Simulation summary

barium copper oxide Ba$_2$Cu$_2$O$_5$ in Pna2$_1$ / r2SCAN+U / K$_0$ 43 GPa
intermetallic OsPt$_4$ in R$\bar{3}$m / r²SCAN / K$_0$ 296 GPa
intermetallic LiNi$_5$ in C2/m / r²SCAN / K$_0$ 168 GPa
intermetallic Nb$_6$Mo$_5$Ru in Immm / r²SCAN / K$_0$ 229 GPa
lutetium beryllium oxide Lu$_2$BeO$_4$ in Pnma / r²SCAN / K$_0$ 135 GPa
Ag$_2$BeSiSe$_4$ in I$\bar{4}$ / r2SCAN+rVV10 / K$_0$ 64 GPa
ordered Mo$_2$Ga$_{0.5}$Al$_{0.5}$C in P$\bar{6}$m2 / r²SCAN / K$_0$ 202 GPa
intermetallic TaNiPt$_2$ in Pmmn / r²SCAN / K$_0$ 271 GPa